DFT results

Compound  Space group  System  Method  Result
RhCoCuAl₃(0 1 0) surface  No. 38  film 8.3 angstroms in thickness  DFT-HSE06  near-Fermi-level density of states (DOS, window half-width ≈ 0.2 eV) 0.251 states/eV per atom
SrScAs(1 0 0) surface  No. 129  film 6.4 angstroms in thickness  r2SCAN+D3(BJ)-ATM  near-Fermi-level density of states (DOS, window half-width ≈ 0.2 eV) 0.655 states/eV per atom
ZrAu₃(1 0 0) surface  No. 59  film 7.2 angstroms in thickness  DFT-HSE06  near-Fermi-level density of states (DOS, window half-width ≈ 0.2 eV) 0.724 states/eV per atom
HfPtCuIn  No. 216  -  DFT-HSE06  near-Fermi-level density of states (DOS, window half-width ≈ 0.2 eV) 0.230 states/eV per atom; mean Fermi velocity ⟨v_F⟩ 5.319 10⁵ m/s